First-principles data

scandium aluminum nitride (ScAlN2) [Imma]; LDA (remark: doubtful: it includes the strain energy of another functional's geometry); energy relative to the P4/mmm order -54.39 meV/atom
tantalum niobium carbide (TaNbC2) [Fd-3m]; PBEsol (remark: doubtful: it includes the strain energy of another functional's geometry); energy relative to the P4/mmm order -2.150 meV/atom
zirconium titanium nitride (ZrTi3N4) [Imma]; PET-OMAD-S (machine-learned potential); energy relative to the P4/mmm order 0.289 meV/atom
calcium magnesium oxide (CaMgO2) [Fd-3m]; PBEsol (remark: doubtful: it includes the strain energy of another functional's geometry); energy relative to the P4/mmm order -69.70 meV/atom
Pb4SSe3 [I4/mmm]; PBE+rVV10L (remark: doubtful: it includes the strain energy of another functional's geometry); energy relative to the P4/mmm order 0.140 meV/atom
ZrNbN2 [Fd-3m]; r2SCAN (remark: doubtful); energy relative to the P4/mmm order -24.42 meV/atom
Ni-Ir compound NiIr [R-3m]; PBE; energy relative to the P4/mmm order -18.96 meV/atom
GaSc3N4 [I4/mmm]; LDA (VWN) (remark: doubtful: it includes the strain energy of another functional's geometry); energy relative to the P4/mmm order 17.49 meV/atom